Calculated properties

Calculations on a surface Al atom (bonded to 5 O, and to O of the adsorbate; 1.9 Å below the adsorbate-free surface's top heavy atom) beside intact adsorbed SiMe3(OMe) on a-Al2O3 with OH coverage of 7.2 nm⁻² (adsorbed at an areal density of 0.90/nm²) with r²SCAN+rVV10 (remark: one small patch, and a learned potential made the glass; the surface is metastable, as it has a lower form) yield a shortest bond length Al-O of 1.83 Å, a longest bond length Al-O of 2.15 Å and a bond length Al-O (to the adsorbate) of 1.98 Å.